Simulation summary

## silicon vacancy close to the interface between a SiO2 overlayer and 4H-SiC(1-100), 4H-SiC side of interface 1, depth 5.5 Å, site with 4 C neighbors
HSE06 results
remark: one site in one model; the defect moves or rebonds away from this site; this method missed its lab check; includes rebonding
vertical 0-to--1 level measured from the valence band maximum of 4H-SiC: 3.13 eV
lattice relaxation energy following the vertical 0 → -1 transition: 0.86 eV
vertical -1-to-0 level measured from the valence band maximum of 4H-SiC: 1.08 eV
lattice relaxation energy following the vertical -1 → 0 transition: 1.19 eV
ΔQ between the relaxed geometries of charge states 0 and -1: 9.6 amu^½ Å